Simulation summary

a single Pd adatom on monolayer 1T-ZrS2 | r2SCAN+rVV10 (remark: this method missed its lab check on metal adatoms) | adatom adsorption energy E_ads (gas-phase atom as zero, negative if bound) -3.948 eV
individual lead atom adsorbed on Si(111) whose outermost atoms are each terminated by one hydrogen atom | HSE06+D3(BJ)//r2SCAN+rVV10 (remark: the same calculation in r2SCAN+rVV10 missed its lab check on metal adatoms; it has partly or wholly broken a bond of the surface) | adatom adsorption energy E_ads (gas-phase atom as zero, negative if bound) -1.476 eV
Zn_1 on Rh(110) | RPBE (remark: the same calculation in r2SCAN+rVV10 missed its lab check on metal adatoms) | adatom adsorption energy E_ads (gas-phase atom as zero, negative if bound) -1.757 eV
V monomer on W(100) | RPBE (remark: the same calculation in r2SCAN+rVV10 missed its lab check on metal adatoms) | adatom adsorption energy E_ads (gas-phase atom as zero, negative if bound) -5.009 eV
individual tantalum adatom on the surface of monolayer 1T-HfS2 | HSE06+D3(BJ)//r2SCAN+rVV10 (remark: the same calculation in r2SCAN+rVV10 missed its lab check on metal adatoms) | adatom adsorption energy E_ads (gas-phase atom as zero, negative if bound) -5.201 eV
isolated Ir adatom on single-layer WSe2 | rev-vdW-DF2 (remark: the same calculation in r2SCAN+rVV10 missed its lab check on metal adatoms) | adatom adsorption energy E_ads (gas-phase atom as zero, negative if bound) -2.837 eV
a single Mo adatom on Al(111) with Ge in a quarter of its top layer | DFT (PBEsol) (remark: the same calculation in r2SCAN+rVV10 missed its lab check on metal adatoms; the adatom is metastable, as it's lower once it enters or rearranges the surface; functionals disagree on its spin; the added element's arrangement is assumed) | adatom adsorption energy E_ads (gas-phase atom as zero, negative if bound) -4.108 eV
Mn₁/h-BN monolayer (single adatom) | HSE06+D3(BJ)//r2SCAN+rVV10 (remark: the same calculation in r2SCAN+rVV10 missed its lab check on metal adatoms) | adatom adsorption energy E_ads (gas-phase atom as zero, negative if bound) -0.315 eV
a single Ag adatom on Hf(0001) | RPBE (remark: the same calculation in r2SCAN+rVV10 missed its lab check on metal adatoms; the slab's magnetism may be an artefact) | adatom adsorption energy E_ads (gas-phase atom as zero, negative if bound) -2.584 eV
Re_1 on Cu(111) | DFT (PBEsol) (remark: the same calculation in r2SCAN+rVV10 missed its lab check on metal adatoms) | adatom adsorption energy E_ads (gas-phase atom as zero, negative if bound) -3.325 eV
In_1 on Au(100) | DFT (PBEsol) (remark: the same calculation in r2SCAN+rVV10 missed its lab check on metal adatoms) | adatom adsorption energy E_ads (gas-phase atom as zero, negative if bound) -3.531 eV
a single Cu adatom on Zn(0001) | DFT (PBEsol) (remark: the same calculation in r2SCAN+rVV10 missed its lab check on metal adatoms) | adatom adsorption energy E_ads (gas-phase atom as zero, negative if bound) -2.300 eV
single S adatom on bare CoSi2(111), ending in a Si-Co-Si trilayer | RPBE (remark: not checked against measurements) | adatom adsorption energy E_ads (gas-phase atom as zero, negative if bound) -3.893 eV
single Al adatom on 1.5% biaxially tensile-strained Mo(110) | DFT (PBEsol) (remark: the same calculation in r2SCAN+rVV10 missed its lab check on metal adatoms) | adatom adsorption energy E_ads (gas-phase atom as zero, negative if bound) -4.254 eV
a single V adatom on bare MgO(100) | r2SCAN+rVV10 (remark: this method missed its lab check on metal adatoms; functionals disagree on its spin) | adatom adsorption energy E_ads (gas-phase atom as zero, negative if bound) -1.207 eV
a single Re adatom on monolayer 1T-SnS2 | HSE06+D3(BJ)//r2SCAN+rVV10 (remark: the same calculation in r2SCAN+rVV10 missed its lab check on metal adatoms; the adatom is metastable, as it's lower once it enters or rearranges the surface) | adatom adsorption energy E_ads (gas-phase atom as zero, negative if bound) -4.210 eV
Nb_1 on Pd(111) | DFT (PBEsol) (remark: the same calculation in r2SCAN+rVV10 missed its lab check on metal adatoms) | adatom adsorption energy E_ads (gas-phase atom as zero, negative if bound) -7.080 eV
lone Co adatom on the Pb-alloyed Ta(110) surface, with Pb in 25% of top-layer sites | RPBE (remark: the same calculation in r2SCAN+rVV10 missed its lab check on metal adatoms; the adatom is metastable, as it's lower once it enters or rearranges the surface; functionals disagree on its spin; the added element's arrangement is assumed) | adatom adsorption energy E_ads (gas-phase atom as zero, negative if bound) -3.879 eV
a single P adatom on bare NiAl(110) | RPBE (remark: not checked against measurements) | adatom adsorption energy E_ads (gas-phase atom as zero, negative if bound) -3.901 eV
isolated Mn adatom on graphene under 3% biaxial tensile strain | DFT (PBEsol) (remark: the same calculation in r2SCAN+rVV10 missed its lab check on metal adatoms; a closer site of lower spin may have been missed) | adatom adsorption energy E_ads (gas-phase atom as zero, negative if bound) -0.697 eV
a single Cl adatom on Pt(100) | RPBE (remark: not checked against measurements) | adatom adsorption energy E_ads (gas-phase atom as zero, negative if bound) -2.775 eV
a single Ga adatom on Ni(100) | r2SCAN+rVV10 (remark: this method missed its lab check on metal adatoms) | adatom adsorption energy E_ads (gas-phase atom as zero, negative if bound) -4.134 eV
single Pt adatom on 3% biaxially tensile-strained Co(0001) | RPBE (remark: the same calculation in r2SCAN+rVV10 missed its lab check on metal adatoms) | adatom adsorption energy E_ads (gas-phase atom as zero, negative if bound) -4.508 eV
single Cr adatom on clean InP(110) | r2SCAN+rVV10 (remark: this method missed its lab check on metal adatoms; the adatom is metastable, as it's lower once it enters or rearranges the surface; it lies within the top layers, so is no ordinary adatom) | adatom adsorption energy E_ads (gas-phase atom as zero, negative if bound) -2.269 eV